First-principles data

## a-InGaZnO4 at a low density of 4.75 g/cm³, Ga atom (neighbours O at 1.80, 1.83 and 1.89 Å; H at 1.57 Å; nearest metal Zn at 2.72 Å; 1.57 Å from the defect) at an O vacancy holding two H (charge 0; as two H on metals; the missing O was bonded to 2 In and 1 Ga; nearest metals Ga at 1.9 Å, In at 2.3 Å, In at 2.3 Å, In at 3.5 Å and Zn at 4.0 Å)
r²SCAN ΔSCF results
remark: not checked against measurements; a learned potential made the glass
Ga 2p XPS binding energy shift vs. the mean over Ga atoms in the defect-free film: -0.18 eV